Calculated properties

a learned potential (on structures that it relaxed and DFT didn't) gives Na2LiAlF6 (space group P21/c) (ion: Na, by: vacancy, directions: 1) a diffusion barrier of sodium vacancies along the easiest route, computed with a machine-learning force field (MLFF) of 1.10 eV.